Calculated properties

Crystal; Theory; Remark; Surface reaction energy ΔE, each adsorbate in its own cell [eV]
CHC* dissociation into CH* and C* on Ir(100); optB88-vdW//rev-vdW-DF2; not checked against measurements; -0.47